Bi3 O7 Sb1 (No. 20) by r²SCAN shifted to the HSE06 gap → E_onset (direct absorption, α = 1/μm) 3.52 eV, calculated onset energy in excess of the band gap E_g 0.43 eV, E_onset (direct absorption, α = 10/μm) 3.99 eV, absorption coefficient at 589 nm from direct transitions 0.00 per μm, ideal solar cell efficiency η (thickness L = 0.5 μm, direct absorption) 1.1 %
C10H14ClN5O4 (No. 11) by r²SCAN+rVV10 shifted to the HSE06 gap → E_onset (direct absorption, α = 1/μm) 4.02 eV, calculated onset energy in excess of the band gap E_g 0.08 eV, E_onset (direct absorption, α = 10/μm) 4.02 eV, absorption coefficient at 589 nm from direct transitions 0.00 per μm, ideal solar cell efficiency η (thickness L = 0.5 μm, direct absorption) 0.0 %
C15H14O7 (No. 4) by r²SCAN+rVV10 shifted to the HSE06 gap → E_onset (direct absorption, α = 1/μm) 4.45 eV, calculated onset energy in excess of the band gap E_g 0.01 eV, E_onset (direct absorption, α = 10/μm) 4.55 eV, absorption coefficient at 589 nm from direct transitions 0.00 per μm, ideal solar cell efficiency η (thickness L = 0.5 μm, direct absorption) 0.0 %
Ca2 F9 Hg1 Tl3 (No. 164) by r²SCAN shifted to the HSE06 gap → E_onset (direct absorption, α = 1/μm) 5.31 eV, calculated onset energy in excess of the band gap E_g 0.15 eV, E_onset (direct absorption, α = 10/μm) 5.43 eV, absorption coefficient at 589 nm from direct transitions 0.00 per μm, ideal solar cell efficiency η (thickness L = 0.5 μm, direct absorption) 0.0 %
La1 Np2 O9 Rb3 (No. 164) by r²SCAN shifted to the HSE06 gap → E_onset (direct absorption, α = 1/μm) 4.29 eV, calculated onset energy in excess of the band gap E_g 0.62 eV, E_onset (direct absorption, α = 10/μm) 4.39 eV, absorption coefficient at 589 nm from direct transitions 0.00 per μm, ideal solar cell efficiency η (thickness L = 0.5 μm, direct absorption) 0.0 %
O12 Po1 Rb2 Te3 (No. 166) by r²SCAN shifted to the HSE06 gap → E_onset (direct absorption, α = 1/μm) 3.23 eV, calculated onset energy in excess of the band gap E_g 0.12 eV, E_onset (direct absorption, α = 10/μm) 3.59 eV, absorption coefficient at 589 nm from direct transitions 0.00 per μm, ideal solar cell efficiency η (thickness L = 0.5 μm, direct absorption) 2.5 %
B2 Ce1 F1 O4 (No. 61) by r²SCAN+U shifted to the HSE06 gap → E_onset (direct absorption, α = 1/μm) 6.83 eV, calculated onset energy in excess of the band gap E_g 2.17 eV, E_onset (direct absorption, α = 10/μm) 7.86 eV, absorption coefficient at 589 nm from direct transitions 0.00 per μm, ideal solar cell efficiency η (thickness L = 0.5 μm, direct absorption) 0.0 %
Cu1 Np1 O6 Sr2 (No. 12) by r²SCAN shifted to the HSE06 gap → E_onset (direct absorption, α = 1/μm) 3.55 eV, calculated onset energy in excess of the band gap E_g 0.54 eV, E_onset (direct absorption, α = 10/μm) 3.84 eV, absorption coefficient at 589 nm from direct transitions 0.00 per μm, ideal solar cell efficiency η (thickness L = 0.5 μm, direct absorption) 1.4 %